Computed values

## Li1 Ni2 O4 (Imma, #74)
hybrid DFT (HSE06) results
net magnetic moment: 0.14 μB per atom

## ordered CuGaTe<sub>1.5</sub>Se<sub>0.5</sub> (C2, #5)
DFT (r2SCAN) results
net magnetic moment: 0.00 μB per atom

## Ag3 Al2 Ba1 (Cmcm, #63)
DFT (r2SCAN) results
net magnetic moment: 0.00 μB per atom

## Al5 O12 Sc3 (Ia-3d, #230)
DFT (r2SCAN) results
net magnetic moment: 0.00 μB per atom

## half-Heusler TiPtGe (F-43m, #216)
r²SCAN+rVV10 results
net magnetic moment: 0.00 μB per atom

## CaGe(BO3)2 (R-3)
DFT (r2SCAN) results
net magnetic moment: 0.00 μB per atom

## Ag3 As2 Sr1 (C2/m, #12)
DFT (r2SCAN) results
net magnetic moment: 0.00 μB per atom

## Se2 Sn1 Ta1 (P-6m2, #187)
DFT (r2SCAN) results
net magnetic moment: 0.00 μB per atom

## Cu1 Ga1 Hg2 S4 (I-42m, #121)
DFT (r2SCAN) results
net magnetic moment: 0.00 μB per atom

## TaNbTe4 (P1)
r²SCAN+rVV10 results
net magnetic moment: 0.00 μB per atom

## cubic NaMn<sub>7</sub>O<sub>12</sub>
DFT (r2SCAN) results
net magnetic moment: 1.30 μB per atom

## spinel zinc aluminum sulfide
DFT (r2SCAN) results
net magnetic moment: 0.00 μB per atom

## C3 In1 Zr4 (P6<sub>3</sub>/mmc, #194)
DFT (r2SCAN) results
net magnetic moment: 0.00 μB per atom

## Pd<sub>4</sub>S (tetrapalladium sulfide) (P-42<sub>1</sub>c, #114)
DFT (r2SCAN) results
net magnetic moment: 0.00 μB per atom

## SiP (silicon monophosphide) (C2/m, #12)
r²SCAN+rVV10 results
net magnetic moment: 0.00 μB per atom

## C7H2N2S2F3 (P-1)
HSE06+D3 results
net magnetic moment: 0.00 μB per atom